compound  symmetry  case  functional  remark  result  lab value
TaAlSi  Fdd2  -  r2SCAN meta-GGA  -  λ 0.344; average distance an electron travels between collisions at 300 K 9.863 nm  -
Rb2ZrClBr5  I4mm  -  DFT-LDA  -  atomic volume 29.9 Å^3/atom  -
CaSc2ZrO6  R-3  -  r2SCAN meta-GGA  -  elastic stiffness coefficient c13 75.06 GPa; elastic stiffness coefficient c33 239.3 GPa; elastic stiffness coefficient c44 65.56 GPa; polycrystalline Poisson's ratio ν (Hill average) 0.273; longitudinal sound velocity vl (polycrystalline) 7.876 km/s; polycrystalline transverse sound velocity 4.398 km/s  -
Ga2S5  C2/m  -  HSE06+D3(BJ)  -  formation enthalpy -0.53 eV/atom  -
skippenite (Bi2Se2Te)  R-3m  +1.5% biaxial strain in the (0001) plane  PET-OMat-S+D3(BJ) (machine-learned potential)  -  lowest zone-center optical phonon frequency (negative if imaginary) 42.93 cm⁻¹  -
Mg3HgTe4  P-43m  +3% strain applied along the [001] axis  HSE06 hybrid DFT  without LO-TO splitting  highest Γ-point phonon frequency 269 cm⁻¹  -
NiGa2Al6  P-62m  -  r2SCAN+rVV10  doubtful: it includes the strain energy of another functional's geometry  formation enthalpy -0.16 eV/atom  -
LiCaP  P6_3/mmc  -  r2SCAN meta-GGA  -  atomic volume 19.3 Å^3/atom  -
defect chalcopyrite ZnAl2Te4  -  in the unit cell of CdAl2Te4  GGA-PBEsol  -  reciprocal of the direction-averaged inverse hole effective mass 0.305 m_e  -
SrNiTeO6  P312  +1.2% (0001) biaxial strain  r2SCAN meta-GGA  without LO-TO splitting  highest Γ-point phonon frequency 695 cm⁻¹  -
BaLuTe2  P4/mmm  -  GGA-PBEsol  -  elastic stiffness coefficient c13 3.46 GPa; elastic stiffness coefficient c33 124.7 GPa; elastic stiffness coefficient c44 8.93 GPa; direction-averaged Drude plasma frequency 3.964 eV; intraband plasma energy for polarisation parallel to the basal plane 3.951 eV; Drude plasma energy ħω_p along the c axis 3.990 eV  -
LaAlGa2O6  R-3  -  HSE12  -  calculated Eg^dir 6.106 eV  -
In2Se  P-3m1  -0.5% (11-20) biaxial strain  MACE-MPA-0 (machine-learned potential)  -  atomic volume 28.4 Å^3/atom  -
CaAgIn5  P4/mmm  -  DFT-LDA  -  formation enthalpy -0.26 eV/atom  -
Mg2Ti3Ag  P4/mmm  -  PET-OMat-S (machine-learned potential)  -  atomic volume 18.4 Å^3/atom  -
Mg4STe3  P3m1  -  r2SCAN meta-GGA  -  effective mass of electrons 0.27 m_e  -
HgBe7S5Se3  P3m1  -  PET-OMat-S+D3(BJ) (machine-learned potential)  -  isotropic shear modulus μ (Hill approximation) 49.63 GPa; Hill Young's modulus EH 124.3 GPa; elastic stiffness coefficient c11 147.7 GPa; elastic stiffness coefficient c12 49.24 GPa; elastic stiffness coefficient c13 41.53 GPa; elastic stiffness coefficient c33 196.3 GPa  -
B3NP2  Imm2  -1.5% strain applied along the [010] axis  PET-MAD-S 1.6 (machine-learned potential)  -  atomic volume 9.5 Å^3/atom  -
VB2  R-3m  +1.6% strain applied along the [0001] axis  GGA-PBEsol  -  calculated bandgap 0.00 eV  unstrained VB2 (phase not stated): band gap = 0 eV (metallic, no gap)
Ru3Mo3N4  P4mm  -  vdW-DF-cx  -  magnetic moment 0.05 Bohr magnetons per atom  -
lithium niobate-type ZnGeO3  -  -  rigid-ion Morse (force field)  -  atomic volume 9.4 Å^3/atom  -
MgZr6Sn  P-6m2  -  GGA-PBEsol  -  bulk modulus 99 GPa  -
Zr2MoPd  P4/mmm  -  vdW-DF2  -  atomic volume 20.0 Å^3/atom  -
MgLaIrGe2  I-4m2  -  GGA-PBEsol  -  ρλ perpendicular to the c-axis 23.10 10⁻¹⁶ Ω m²; c-axis resistivity–mean free path product 19.62 10⁻¹⁶ Ω m²; polycrystalline Poisson's ratio ν (Hill average) 0.271; longitudinal sound velocity vl (polycrystalline) 4.680 km/s; polycrystalline transverse sound velocity 2.623 km/s; Debye temperature from elastic constants 324.5 K  -
RbCdP  P6_3/mmc  -  vdW-DF3-opt1  -  lowest zone-center optical phonon frequency (negative if imaginary) 47.19 cm⁻¹  -
PbGeO4  I-4m2  -  HSE06 hybrid DFT  -  calculated Eg^dir 1.910 eV  -
SnPbGe2  Pmc21  -  MACE-MPA-0 (machine-learned potential)  -  isotropic shear modulus μ (Hill approximation) 17.27 GPa; Hill Young's modulus EH 45.12 GPa; polycrystalline Poisson's ratio ν (Hill average) 0.306; longitudinal sound velocity vl (polycrystalline) 3.093 km/s; polycrystalline transverse sound velocity 1.634 km/s; Debye temperature from elastic constants 174.6 K  -
NaRa2O6I  Fm-3m  -  PET-MAD-S 1.6 (machine-learned potential)  -  lowest zone-center optical phonon frequency (negative if imaginary) 89.15 cm⁻¹  -
scrutinyite (PbO2)  -  [001]–[100] shear strain: +1.2%  HSE06 hybrid DFT  -  calculated Eg^dir 0.357 eV; ΔE vs. the undeformed cell 0.352 meV atom⁻¹; τ_shear 0.699 GPa  -
NbMo3Al4  Pm  -  HSE12+SOC  -  calculated bandgap 0.00 eV  -
Zr3Te  Pm-3n  -  PET-OMAD-S (machine-learned potential)  without LO-TO splitting  highest Γ-point phonon frequency 219 cm⁻¹  -
Ga2SiSe  I-42d  -  SevenNet-l3i5 (machine-learned potential)  -  formation enthalpy -0.21 eV/atom  -